{"compound": "wurtzite GaN", "space_group": "P6_3mc", "system": "F_i center", "method": "HSE06", "shortest F–N bond length, q = +1 [Å]": 1.47, "shortest F–Ga bond length, q = -1 [Å]": 1.98}